Within LDA, the point defect Cu_Zn in antiperovskite Ni₃ZnC (on 1 of 8 sublattice sites) (remark: doubtful: it includes the strain energy of another functional's geometry) is found to have a substitution energy of 0.85 eV. Within r2SCAN, LaCuIrGe₂ (I-4m2, tetragonal) is found to have a density of states within about 0.2 eV of the Fermi level of 0.633 states/eV per atom. Within PBEsol, a HfZrBiSb(11-20) slab (P-3m1, trigonal) (slab thickness = 10.3 Å) is found to have a surface energy of 1.28 J/m2. The neutral point defect N_Ga (site 1 of 3) in Ga₃Al₃NAs₅ (Pm, monoclinic) (24 atoms/cell) was studied in PBEsol, where its density of states within about 0.4 eV of the Fermi level equals 0.107 states/eV per atom. Within PBEsol+U, Sr₂UNiO₆ (Fm-3m, cubic) is found to have a largest spin moment on one atom of 1.390 μB, a Poisson's ratio (Hill average) of 0.339, a longitudinal speed of sound in a polycrystal of 5.375 km/s, a transverse speed of sound in a polycrystal of 2.653 km/s and an elastic Debye temperature of 373.7 K. Within HISS, orthorhombic Cu2GeSe3 (Imm2) is found to have a density of states within about 0.4 eV of the Fermi level of 0.028 states/eV per atom. The (110) facet of Sr₂SnO₄ (distrontium stannate) (Cmce, orthorhombic) (slab thickness = 13.0 Å) was studied in HISS (remark: doubtful: it includes the strain energy of another functional's geometry), where its surface energy equals 1.28 J/m2. The (110) surface of CdSn3Te4 (P4/mmm) (6.2 Å film) was studied in HSE06 (remark: doubtful), where its calculated band gap equals 0.42 eV. In experiments on CdSn3Te4 (rock salt, Fm-3m), the optical gap is 0.8 eV (film, direct, optical transmittance). Within HSE06, Sc₂ZnO₄ spinel is found to have an energy of formation of -3.09 eV/atom. Within rev-vdW-DF2, the point defect Ru_Zr in rock-salt zirconium mononitride (doped with 6.25% ruthenium) is found to have a density of states within about 0.4 eV of the Fermi level of 0.384 states/eV per atom. The point defect Ge_As in Pd₂AsTe (P2₁/c, monoclinic) (on 1 of 8 sublattice sites) was studied in HSE06, where its density of states within about 0.4 eV of the Fermi level equals 0.368 states/eV per atom. Within r2SCAN, a BaAu₂BiSb(100) slab (P4/nmm, tetragonal) (slab thickness = 7.4 Å) is found to have a density of states within about 0.2 eV of the Fermi level of 0.389 states/eV per atom. The (010) surface of HfPtSi2 (Pmn21) (17.1 Å film) was studied in r2SCAN (remark: doubtful), where its density of states within about 0.2 eV of the Fermi level equals 0.326 states/eV per atom. Within HSE06, the point defect Sb_Se in Sr₃Sc₂Cu₂O₅Se₂ (I4/mmm, tetragonal) (on 1 of 4 sublattice sites) (remark: doubtful: it includes the strain energy of another functional's geometry) is found to have a substitution energy of 2.29 eV. Within DD-r2SCANH, Ge substituting for Ga in SrGa2B2O7 (R32) (25% Ge) (remark: doubtful: the moment doesn't fit the electron count, so bands are partly filled on this k-mesh) is found to have a calculated widest gap near the Fermi level of 4.102 eV, a calculated gap between filled and empty levels of 0.000 eV, a net spin moment of the cell of 0.778 μB and a largest spin moment on one atom of 0.235 μB. Within r2SCAN, the (110) surface of Ta2RuNiSn2 (I-42d) (6.4 Å film) is found to have a surface energy of 2.17 J/m2. The (010) surface of Ni4InSb (Cmcm) (8.7 Å film) was studied in vdW-DF-C09, where its work function equals 4.04 eV. Rb₂LaOsO₆ (Fm-3m, cubic) was studied in HSE06, where its calculated band gap equals 0.00 eV. Within PBEsol, FeAs4 (C2/m) is found to have a calculated gap between filled and empty levels of 0.027 eV. The (10-10) surface of Y3NiGa3Si2 (P-62m) (17.6 Å film) was studied in r2SCAN, where its work function equals 3.05 eV. The neutral point defect Teᵢ in Cd₃Se₂Te (I-4m2, tetragonal) (30 atoms per supercell, pure elements as reference) was studied in PET-OMat-S (machine-learned potential), where its defect formation energy equals 1.60 eV. The point defect Bi_Se (site 2 of 3) in HfPt₂S₃Se₃ (P3m1, trigonal) (on 1 of 12 sublattice sites) was studied in rVV10 (remark: doubtful), where its net spin moment of the cell equals 0.411 μB and its largest spin moment on one atom equals 0.105 μB. Within LDA, the point defect Cl_S in TaSnSSe₃ (P3m1, trigonal) (on 1 of 4 sublattice sites) (remark: doubtful: it includes the strain energy of another functional's geometry) is found to have a substitution energy of -0.68 eV. Within HISS+SOC, TaW₂Mo (F-43m, cubic) is found to have a density of states within about 0.2 eV of the Fermi level of 0.264 states/eV per atom and a mean Fermi velocity of 8.867 10⁵ m/s.